DFT results

Compound  Space group  System  Method  Remark  Result
In2TeSe  R3m  -  HSE06  -  calculated band gap Eg 0.80 eV
Th3BSe2  C2/m, #12  -  r2SCAN+rVV10  -  crystallographic density Dx 9.55 g/cm3; decomposition energy ΔEd (compound minus competing phases) -25 meV/atom; cohesive energy 6.49 eV atom⁻¹; density of states at the Fermi level 0.38 per eV per atom
NaErP2S6  P-1, #2  -  derived from HSE06, and from the study of self-trapping (r2SCAN, with the carrier's self-interaction removed), with any spin-orbit correction  4f levels left out  calculated energy gap, corrected for any spin-orbit coupling, minus the depth of the self-trapped hole (STH) state measured from the VBM 3.07 eV
Al2MoO6 (aluminum molybdenum oxide)  P42/mnm, #136  -  r2SCAN+U  -  volume increase of the Li-filled structure relative to the unfilled host 11.9 %; average Li intercalation voltage 2.33 V; energy above competing phases after full Li insertion 141 meV/atom; number of Li atoms inserted per formula unit 2; average binding energy Eb of Li inserted into the lattice voids 2.33 eV
MoBe8Ge4Si3P16  I-4, #82  -  HSE06  -  calculated band gap Eg 1.00 eV
BaLu2Se4 (barium lutetium selenide)  Pnma, #62  -  HSE06  -  calculated Eg (direct) 2.13 eV; calculated Eg^SOC 2.01 eV
ThTiO4  I41/amd  -  r2SCAN+rVV10  -  shear elastic modulus 52 GPa; E 140 GPa
Pb2CoWO6 (lead cobalt tungsten oxide)  C2/m, #12  -  r2SCAN+U  -  average volume per atom 12.8 Å^3/atom
Na-Co-Al compound NaCo2Al9  P6/mmm, #191  (10-11)-oriented surface, without spin polarization  r²SCAN  -  WF 3.80 eV
Sc-Ag compound ScAg4  I4/m, #87  (1 2 1)-oriented surface  r²SCAN  -  surface formation energy 1.21 J m-2
G-phase Sc6Co16Si7  -  -  r2SCAN, from the Fermi surface  -  ⟨ωp⟩ 1.44 eV
MgCdSn2P4  I-4  (110) surface  r2SCAN+rVV10  about 0.5 eV less on a face of like energy  electron affinity (semilocal DFT) 4.00 eV; depth of the valence band maximum below the vacuum level in semilocal DFT 5.54 eV